Computed values

compound, space group, case, method, remark, result
α-quartz O2Si, -, "Li–Zr defect pair (Li_i–Zr_Si), μ_tot(q = 0) = 1 μB, μ_tot(q = -1) = 0 μB", HISS, this method missed its lab check, transition level above valence band (0/-1) 7.30 eV; transition level below conduction band (0/-1) 1.67 eV
otherwise H-covered Ge(110), -, "band of the Ge-H stretch of GeH bonded to three Ge (2 modes per cell) beside the reacting site before the step B2H6(g) → BH3* + BH3(g) (at two bonded surface atoms (bare Ge and bare Ge)), 1.4 nm² cell", rev-vdW-DF2, -, harmonic wavenumber (intensity-weighted mean) 1935 cm-1
alpha-Al2O3, R-3c, "Zn on Al's site next to Zn on Al's site, in its lowest form at each charge", HSE06 hybrid DFT, the supercell may bias an open shell's anisotropy; not checked against measurements, "change in formation energy at a hydrostatic volume change of -1.5% (charge -1, Fermi level at the valence band top) 243 meV; change in formation energy at a hydrostatic volume change of +1.5% (charge -1, Fermi level at the valence band top) -241 meV; change in formation energy at -2% biaxial strain in the (001) plane (charge -1, Fermi level at the valence band top) 482 meV; change in formation energy at +2% biaxial strain in the (001) plane (charge -1, Fermi level at the valence band top) -737 meV; change in formation energy at -1% strain under uniaxial stress along [100] in the most favourable orientation (charge -1, Fermi level at the valence band top) 67 meV; change in formation energy at +1% strain under uniaxial stress along [100] in the most favourable orientation (charge -1, Fermi level at the valence band top) -156 meV"
"transfer of one hydrogen atom from N2H4* to the surface, leaving NH2NH*, on Ru(10-15) initially covered with 1.8 EtCp groups/nm²", -, supercell area of 1.69 nm², harmonic transition-state theory on r2SCAN+rVV10//rev-vdW-DF2, the same calculation in rev-vdW-DF2 missed its lab check on clean surfaces' barriers, "log10 of the forward rate constant in s⁻¹ (200 °C) 8.2; log10 of the forward rate constant in s⁻¹ (300 °C) 9.1; log10 of the forward rate constant in s⁻¹ (400 °C) 9.7; log10 of the backward rate constant in s⁻¹ (300 °C, per site at unit coverages) -1.2"
amorphous phase of In-Ga-Zn-O with 3:1:1 cation stoichiometry, -, "H atom (neighbours In at 1.83 Å (which has 5 O), In at 1.97 Å (4 O); nearest O at 2.79 and 2.79 Å) at an O vacancy holding one H (charge 0; as H on metal; the missing O was bonded to 3 In; nearest metals In at 2.0 Å, In at 2.1 Å, In at 2.1 Å, Ga at 3.5 Å and In at 3.8 Å)", LAK on r2SCAN geometries, a learned potential made the glass; it may ionize in a larger cell; this form is never the stable one in HSE06, net s spin on the atom (in its PAW sphere) 0.025 electrons
ZrSi2, Cmcm, "O migration by the interstitial mechanism, in the slowest direction, along [010]", r2SCAN + harmonic transition-state theory, "not checked against measurements; an unconverged hop may be higher; most of the impurity would be trapped at vacancies, so a measured diffusivity would be lower", log10 of the diffusivity in m²/s (100 °C) -25.3; log10 of the diffusivity in m²/s (400 °C) -16.9; log10 of the diffusivity in m²/s (800 °C) -13.0; activation energy of diffusion (Arrhenius slope at 400 °C) 1.39 eV; log10 of the diffusion prefactor D0 in m²/s (400 °C) -6.5
"Si(111), with one OH on each top Si atom", -, "ordered monolayer of the silanetriol C10H7F17O3Si (O-H* + R-Si(OH)3 → O-Si(OH)2R* + H2O, R = 1H,1H,2H,2H-perfluorodecyl)", BEEF-vdW on rev-vdW-DF2 geometries, "not checked against measurements; the silanes aren't cross-linked; a small difference, which magnifies errors", "reaction energy per added molecule (on going from 2.23 to 2.61 per nm², negative if favourable) -1.5 eV; reaction energy per added molecule (on going from 2.61 to 3.13 per nm², negative if favourable) -1.4 eV"
"decomposition of AlI* to Al* and I* on the (110) surface of RhAl, Al/Rh-terminated and precovered with 8.9 O per nm²", -, supercell area of 1.01 nm², harmonic transition-state theory on RPBE//rev-vdW-DF2, the surface itself rearranges; may include a further rebuilding of the surface; any barrier to entering the layer is left out, "log10 of the reaction probability per collision from the gas (300 °C, if the layer doesn't block it) 0.0"
GaN, -, "F interstitial (F_i), defect charge +1, conc. 1E20 cm-3, w/o free-carrier scattering, directional avg.", r2SCAN + T-matrix and Boltzmann transport, "this method missed its lab check on dopants that give free carriers; the defect's scattering is probably a little low; rough, as an atom is too loosely held to be harmonic; its structure depends on the supercell's size", lattice thermal conductivity at 300 K (free paths limited by boundaries to 20 nm) 16.7 W/(m K); lattice thermal conductivity at 300 K (free paths limited by boundaries to 100 nm) 37.3 W/(m K); lattice thermal conductivity at 300 K (free paths limited by boundaries to 1000 nm) 68.4 W/(m K)
(110) face of molybdenum with 0.5 monolayer of atomic oxygen in a (2×1) superstructure on threefold-coordinated hollow sites, -, "reaction SiH3(NiPr2) → SiH3* + NiPr2* (dissociative adsorption), 1.12 nm² supercell", r2SCAN+rVV10, -, Si-N distance at the transition state (a bond that the reaction breaks) 2.57 Å; lower bound on the transition state's imaginary frequency 141 cm-1
AlN, -, "H–Be defect pair (H_i–Be_Al), charge state 0, C_3v symmetry", r2SCAN meta-GGA, -, bond length H-N (at the defect) 1.013 Å; distance H···N (to the nearest acceptor that the defect's H faces) 2.45 Å; mean distance from Be to 3 N neighbours (for the defect's Be) 1.721 Å; net spin moment 0 μB
HfO4Zr, Pc, "H–W defect pair (H_i–W_Hf), polar orthorhombic phase, Hf and Zr in alternate (001) planes, charge 0, spin 1/2, about C1 symmetry, nucleus: Zr with 7 O at 2.04 to 2.26 Å, 3.49 Å from the atom with the most spin", r2SCAN on HSE06 geometries, -, net spin on the atom (in its Voronoi cell) 0.004 electrons